Calculated properties

## trigonal Cu<sub>2</sub>RhY<sub>3</sub> (space group P-3m1, #164)
DFT-r2SCAN results
spectral extent of optical hyperbolicity: 0.00 eV
absorptive part ε<sub>2</sub> of the interband dielectric function averaged from 800 to 2500 nm: 25

## monoclinic PdRhSe<sub>4</sub>Ti (space group Cm, #8)
DFT-r2SCAN results
elastic stiffness constant C<sub>44</sub>: 40.1 GPa
elastic stiffness constant C<sub>55</sub>: 38.7 GPa
elastic stiffness constant C<sub>66</sub>: 1.3 GPa
elastic stiffness constant C<sub>15</sub>: -5.2 GPa
elastic stiffness constant C<sub>25</sub>: 9.6 GPa
elastic stiffness constant C<sub>35</sub>: 6.0 GPa

## tetragonal Cu<sub>2</sub>InSc<sub>3</sub> (space group P4/mmm, #123)
DFT-r2SCAN results
remark: metallic, and in good metals electrons carry most of the heat
B/G: 2.09
speed of longitudinal sound waves: 5.07 km/s
transverse wave speed c<sub>T</sub>: 2.74 km/s
average sound velocity: 3.06 km/s
Debye temperature: 342 K
lower limit of lattice thermal conductivity: 0.83 W/m-K

## rhombohedral I<sub>4</sub>InRb (space group R3c, #161)
r²SCAN shifted to the HSE06 gap + SOC results
n<sub>o</sub>(589 nm): 2.06
refractive index at 589 nm for light polarized along c: 2.04